{"formula": "hexagonal GaN", "case": "complex of As incorporated on the N sublattice and Ca incorporated on the Ga sublattice (As_N–Ca_Ga), charge 0, spin 1/2, about C3v symmetry, nucleus: Ga with 3 N at 1.91 to 1.95 Å and 1 As at 2.28 Å, 2.28 Å from the atom with the most spin, mean of 3 alike", "xc": "r²SCAN on HSE06 geometries", "remark": "the isotropic part lacks core polarization; in a test radical the isotropic part was over 25% off the all-electron value", "⁶⁹Ga isotropic hyperfine coupling [MHz]": -48.7, "⁶⁹Ga anisotropic hyperfine parameter b (A∥ = a + 2b) [MHz]": 2.08}